First-principles data

* ordered K$_{2}$S$_{0.5}$Se$_{0.5}$ (#12): rVV10 m$_{e}$* 0.25 m_e
* Rh1 Sn1 (#198): HISS computed band gap E$_{g}$ 0.0 eV